Computed values

Task: estimate the strained cells' levels (r2SCAN, without spin-orbit coupling) result for Cu2BaGeS4 in No. 152.
Answer: holes' deformation potential 0.8 eV

Q: What does strained cells' levels (r2SCAN, without spin-orbit coupling) give for CuGa3P2Se2 in P-4m2 (temperature: 600, bands: hse06, carriers: holes, doping: 19)?
A: The holes' deformation potential is 1.8 eV.